First-principles data

rMS-RPBEl run on CuCa4 (P-1), Ag dopant on a Cu site, substitution level 1/6 (remark: doubtful: it includes the strain energy of another functional's geometry) finished: substitution energy = -0.58 eV
SG4 run on SnPb2MgS4 (P-1), Zn dopant on a Mg site, substitution level 1/4 finished: substitution energy = 1.85 eV